Computed values

CaNiSn₂ (No. 11); r²SCAN; volume 22.9 Å3/atom
BePuF₅ (No. 15); HSE06; calculated smallest valence-to-conduction band separation at the same k-point 3.86 eV
Sr₃CdBr₆Cl₂ (No. 12); r²SCAN+rVV10; E(VB) − E(VB−1) 0.00 eV
TlLaI (No. 164); r²SCAN+rVV10; me* 0.86 m_0